Simulation summary

Calculations on Tl6VNbO8 (space group Amm2) with DFT-PBE yield a longest Tl bond length in the first coordination shell of 2.897 Å.
Calculations on TaCu₂TlS₄ (space group Ama2) (+2.4% (001) biaxial strain) with DFT-PBEsol yield a longest Tl bond length in the first coordination shell of 3.061 Å and a strain component in the direction normal to (001) of -0.070 %.
With DFT-PBE, we obtain for Tl3AsSe2S (space group Cm) (+1.6% uniaxial strain along [001]) a longest Tl bond length in the first coordination shell of 3.564 Å and an average Poisson strain of -0.530 %.
Calculations on TaTlO₄ (space group Cmc2₁) (-1.6% (001) biaxial strain) with DFT-PBE yield a longest Tl bond length in the first coordination shell of 2.569 Å and a strain component in the direction normal to (001) of 0.838 %.
With DFT-PBE, we obtain for Tl2ZnZrS4 (space group C2/m) (+3% biaxial strain in the (001) plane) a longest Tl bond length in the first coordination shell of 3.825 Å and a strain component in the direction normal to (001) of -3.024 %.
Calculations on TlGaPAs (space group Pmm2) (-0.75% biaxial strain in the (001) plane) with DFT-PBEsol yield a longest Tl bond length in the first coordination shell of 2.647 Å and a strain component in the direction normal to (001) of 0.762 %.